Simulation summary

We ran a mean-field microkinetic model on rev-vdW-DF2 (worse than guessing on published processes) on thermal ALD of Ru on Ru(0001) from RuCp2, then N2O (doses: 10 Pa for 2 s then 100 Pa for 10 s, with 5 s purges) (remark: this model missed its lab check; the model has no sink for the precursor's carbon, so any that stays limits growth; no growth of Ru, with solid C favoured; that may be false, as this functional puts deposition too far uphill) and found that its net GPC (Ru, 100 °C) is 0.00 atoms/nm² and its net GPC (Ru, 200 °C) is 0.00 atoms/nm².